Computed values

The band of the antisymmetric Si-O stretch of OH bonded to Si (one mode per cell) at the reacting site before the step (O)2Hf(NEtMe)2* + H2O → (O)2Hf(NEtMe)(OH)* + HNEtMe (earlier: Hf(NEtMe)4 binds at O-H and loses NEtMe as HNEtMe, then the grafted group loses NEtMe as HNEtMe to another O-H) on amorphous SiO2 with 4.1 OH per nm² (1.5 nm² cell) was studied in PBEsol (remark: not checked against measurements; one small patch, and a learned potential made the glass), where its surface-normal component of the infrared intensity per cell equals 2.5 km/mol.